r2SCAN meta-GGA run on ZB InP, complex of a C-on-P substitution and an O-on-P substitution (C_P–O_P), defect charge of 0 (remark: such values missed their lab check, which had only other elements; one k-point can split like atoms by about 0.3 eV) finished: defect-induced change in the 2p binding energy of one phosphorus atom 4.5 Å from the center of the defect (initial-state model, relative to the perfect crystal) = 0.06 eV, initial-state P 2p core-level binding energy shift relative to the pristine crystal, averaged over 2 atoms at 5.4 Å from the defect center (lower value of 2 inequivalent site types at that distance) = 0.01 eV, P 2p BE shift vs. defect-free bulk in the initial-state approximation (single atom 5.4 Å from the defect centre, higher-valued of 2 environments at this distance) = 0.09 eV, defect-induced change in the 3d binding energy of one indium atom 6.1 Å from the center of the defect (initial-state model, relative to the perfect crystal) = -0.11 eV, defect-induced change in the 2p binding energy of one phosphorus atom 6.1 Å from the center of the defect (initial-state model, relative to the perfect crystal) = 0.03 eV